Calculated properties

Cu$_2$HgGeTe$_2$S$_2$ (space group Fmm2, orthorhombic) / DFT-PBEsol / energy of mixing from Cu2HgGeS4 and Cu2HgGeTe4 in the I-42m structure: 45.49 meV/atom